1. Pd2NiIn4 [R-3m]: HSEsol theoretical E$_{g}$ 0.00 eV
2. ZrFeC$_{2}$ [P4/nmm]: HSE06 theoretical E$_{g}$ 0.00 eV
3. Ti2CrZn [P4/mmm]: HSE06 theoretical E$_{g}$ 0.00 eV
4. Na$_{4}$GaCl$_{5}$ [C2/m], under biaxial strain of -1% in the (001) plane: HSE06 theoretical E$_{g}$ 4.64 eV
5. Cu5AgP [P4/mmm], +2.25% shear strain between [110] and [001]: PBEsol theoretical E$_{g}$ 0.00 eV
6. In$_{3}$Ga$_{2}$AlP$_{6}$ [Pm]: GW (G0W0@PBEsol) theoretical E$_{g}$ 1.75 eV
7. ordered W$_{0.75}$Mo$_{0.25}$O$_{3}$ [I4mm], -2.4% strain applied along the [100] axis: HSE06 theoretical E$_{g}$ 1.48 eV
8. ordered In$_{0.5}$Ga$_{0.5}$S$_{0.75}$Se$_{0.25}$ [R3m]: r2SCANh theoretical E$_{g}$ 1.76 eV
9. Cu$_{2}$Ni$_{3}$Sn$_{2}$ [C2/m], at a pressure of 3 GPa: TM theoretical E$_{g}$ 0.00 eV
10. In2GaBP4 [Amm2]: r2SCAN theoretical E$_{g}$ 0.69 eV
11. ZrFeCo$_{4}$ [F$\bar{4}$3m]: HISS theoretical E$_{g}$ 0.00 eV
12. Ag$_{3}$Al$_{5}$ [Cm], +2% biaxial strain parallel to (001), zero out-of-plane strain: HSE06 theoretical E$_{g}$ 0.00 eV
13. Co2Pt [Cmcm], -3.6% uniaxial strain along [100], other dimensions held: HSE06 theoretical E$_{g}$ 0.00 eV
14. Sn$_{3}$S$_{5}$Se [R3]: sX-LDA theoretical E$_{g}$ 1.68 eV
15. LuAgOSe [P4/nmm]: HSE06 theoretical E$_{g}$ 1.97 eV
16. W$_{2}$MoSe$_{4}$Te$_{2}$ [P3m1], under biaxial strain of +0.75% in the (0001) plane: HSE06+D3 theoretical E$_{g}$ 1.17 eV
17. PbSO3 [P21/m]: HSE06@PBE theoretical E$_{g}$ 4.36 eV
18. ordered GaSe$_{0.75}$S$_{0.25}$ [P1], Cm atomic arrangement with 39% mixed pairs: DD-r2SCANH theoretical E$_{g}$ 2.48 eV
19. α-AgGaO$_{2}$ [R$\bar{3}$m], +2.25% biaxial strain parallel to (0001), zero out-of-plane strain: r2SCAN theoretical E$_{g}$ 0.98 eV [observed: unstrained AgGaO2 (α, R-3m): band gap 2.4 eV]
20. LuInCr$_{2}$O$_{8}$ [P$\bar{3}$m1]: r2SCAN theoretical E$_{g}$ 1.47 eV
21. Rb$_{4}$HfSe$_{4}$ [I$\bar{4}$2m], under biaxial strain of +0.75% in the (001) plane: HSE06 theoretical E$_{g}$ 2.97 eV
22. Mo2V2STe7 [P3m1], +0.5% uniaxial strain along [0001]: HSE06+D3(BJ) theoretical E$_{g}$ 0.00 eV
23. Na2LaInSe4 [P2/m]: HSE06 theoretical E$_{g}$ 1.37 eV
24. ordered Hf$_{0.75}$Ti$_{0.25}$O$_{2}$ [R$\bar{3}$m], at a pressure of 16 GPa: WC theoretical E$_{g}$ 2.07 eV